DFT results

tetragonal barium zirconium oxide (Ba3Zr2O7) [I4/mmm, tetragonal] by r²SCAN => lattice thermal conductivity along the a axis at 300 K from the Boltzmann transport equation with r2SCAN 3.67 W/(m·K), κ_lat,b (300 K, BTE, r2SCAN) 3.67 W/(m·K), r2SCAN BTE lattice thermal conductivity along c at 300 K 2.03 W/(m·K), phonon mean-free-path at a normalised accumulated thermal conductivity of 0.5 at 300 K (Peierls–Boltzmann equation, r²SCAN) 3.6 nm, average LTC at 300 K excluding isotope scattering, from r2SCAN Boltzmann transport calculations 3.13 W/(m·K), 4-phonon to total scattering rate ratio for heat-carrying modes (phonon BTE, r2SCAN, 300 K) 20.7 %
trigonal thallium platinum sulfide (TlPt2S3) [P-3m1, trigonal] by r²SCAN => net spin moment 0.00 Bohr magnetons per atom
tetragonal manganese tin oxide (MnSn2O6) [P42/mnm, tetragonal] by an independent-particle absorption spectrum (r²SCAN, shifted to HSE06's gap) (remark: by direct transitions alone, 1.16 eV above the indirect gap) => threshold energy hν for an absorption coefficient of 1 per micron 3.63 eV
tetragonal strontium iron oxide (Sr2FeO4) [I4/mmm, tetragonal], (001) face by r²SCAN => WF 2.54 eV
monoclinic titanium molybdenum boride (Ti3MoB4) [Pm, monoclinic] by r²SCAN => volume per atom 10.4 A^3/atom
tetragonal KBrO4(123) slab [I41/a, tetragonal] by r²SCAN (remark: may be polar) => surface energy σ 0.24 J/m2
monoclinic MgCrP2O7 [C2, monoclinic] by r²SCAN+U => volumetric mass density 3.43 g/cm³, decomposition energy (negative if stable) 25 meV atom⁻¹
clinopyroxene ZnSiO3 [C2/c] by r²SCAN => r2SCAN-BTE phonon thermal conductivity at 300 K, maximised over all directions 5.69 W/(m·K)